DFT results

At the r²SCAN level, Pd$_{4}$Cu$_{2}$Zn (space group #1) shows an avg. Bader charge (Pd) of -0.22 e, an avg. Bader charge (Cu) of 0.18 e and an avg. Bader charge (Zn) of 0.51 e.
At the r2SCAN+rVV10 level, PbInI$_{3}$ (space group #148) shows an avg. Bader charge (Pb) of 1.01 e, an avg. Bader charge (In) of 0.66 e and an avg. Bader charge (I) of -0.55 e.
According to r2SCAN+rVV10, β-CsPbIBr$_{2}$ has an avg. Bader charge (Cs) of 0.86 e, an avg. Bader charge (Pb) of 1.14 e, an avg. Bader charge (I) of -0.63 e and an avg. Bader charge (Br) of -0.68 e.
According to r²SCAN, Sc$_{2}$CoRh (space group #225) has an avg. Bader charge (Sc) of 1.50 e, an avg. Bader charge (Co) of -1.06 e and an avg. Bader charge (Rh) of -1.95 e.